r²SCAN gives Zr2Ti2N3 (Cmmm) a compression modulus of 224 GPa.
r²SCAN gives the (3 0 1) facet of CoOsSiP7 (Pc, no. 7) (non-spin-polarized) (remark: may be polar) a surface energy γ of 1.47 J/m^2.
r²SCAN predicts that HfRuTe (F-43m, no. 216) has a volumetric mass density of 11.02 g/cm3, an energy relative to competing phases of 65 meV atom⁻¹ and a cohesive energy (E_coh) of 5.70 eV/atom.
r2SCAN+U predicts that CoSc2O4 (Fd-3m, no. 227) has a compression modulus of 165 GPa.
HSE06 predicts that LiGdHg7Cd7Te8Se8 (P1) has a calculated minimum direct band gap of 0.84 eV.
r²SCAN gives LaSc2O4 (C2/m, no. 12) an E_f of -3.56 eV/atom.
r²SCAN gives Ni5Fe4S4 (I4/m) an E_f of -0.26 eV/atom.
r²SCAN predicts that a neutral Al vacancy in LiNiAlBr6 (P-1) has a change in net spin moment caused by a single vacancy of 1 μ_B.
HSE06 gives K2Li13CuSi4O16 (C2/m, no. 12) a calculated Eg of 4.62 eV.
r2SCAN+U predicts that Ca3Fe12Ti16GeO48 (Cm, no. 8) has a volumetric mass density of 4.74 g/cm3 and an energy relative to competing phases of 43 meV atom⁻¹.
r²SCAN gives CaB2C2 (P4/mbm, no. 127) a modulus of elasticity in shear of 95 GPa and a Young's modulus of elasticity of 234 GPa.
DD-r2SCANH gives HoCuO2 (R-3m, no. 166) (remark: 4f levels left out) a calculated Eg of 4.53 eV.
r2SCAN+rVV10 predicts that PbY7Bi8Te24 (R3m, no. 160) has a compression modulus of 28 GPa.
r2SCAN+D4 gives Y6AuTe5 (P-3m1, no. 164) a modulus of elasticity in shear of 28 GPa and a Young's modulus of elasticity of 74 GPa.
r²SCAN gives Ag2Cd2InV3O12 (Cc, no. 9) a compression modulus of 97 GPa.
r²SCAN predicts that YBiTe (P4/nmm, no. 129) has a total magnetic moment per atom of 0.00 μB/atom.